First-principles data

r2SCAN meta-GGA run on zinc blende GaN with Li on 8.33% of the cation sites and P on 8.33% of the cation sites, stress-free, one quasi-random Ga40Li4P4N48 cell (remark: not checked against measurements) finished: energy relative to the wurtzite phase = -60.3 meV per formula unit
DFT (PBEsol) run on layered hexagonal (held flat) ZnO with In on 12.5% of the cation sites and compensating vacancies on 6.25% of the cation sites, stress-free, one quasi-random Zn39In6O48 cell (remark: not checked against measurements) finished: energy relative to the wurtzite phase = 64.8 meV per formula unit
HSE06 on r2SCAN+rVV10 geometries run on layered hexagonal (held flat) ZnS with Ca on 25% of the cation sites, stress-free, one quasi-random Zn36Ca12S48 cell (remark: not checked against measurements) finished: energy relative to the wurtzite phase = 193.9 meV per formula unit
r2SCAN meta-GGA run on AlN, layered hexagonal, buckling suppressed by constraint, cation-site dopants Be (16.7%) and Zr (16.7%), stress-free, one quasi-random Al32Be8Zr8N48 cell (remark: not checked against measurements) finished: energy relative to the wurtzite phase = 175.6 meV per formula unit
r2SCAN+rVV10 run on zinc-blende Al0.67Sc0.33N co-doped with 2.08% Zn on the cation sublattice and 2.08% O on the anion sublattice, stress-free, one quasi-random Al31Sc16ZnN47O cell (remark: not checked against measurements) finished: energy relative to the wurtzite phase = 104.0 meV per formula unit
DFT-LDA run on layered hexagonal GaN with its layers held flat and P on 4.17% of the anion sites, stress-free, Ga48P2N46 cell (remark: not checked against measurements) finished: energy relative to the wurtzite phase = 505.2 meV per formula unit
DFT (PBEsol) run on rock-salt phase of AlN containing 8.33 at.% Ti (cation basis) and 8.33 at.% C (anion basis), stress-free, one quasi-random Al44Ti4C4N44 cell (remark: the same calculation in r2SCAN+rVV10 missed its lab check) finished: energy relative to the wurtzite phase = 156.0 meV per formula unit
r2SCAN meta-GGA run on sphalerite-structure AlN:(Mg,Mo) with 6.25 at.% Mg and 2.08 at.% Mo relative to all cations, stress-free, one quasi-random Al44Mg3MoN48 cell (remark: not checked against measurements) finished: energy relative to the wurtzite phase = 40.4 meV per formula unit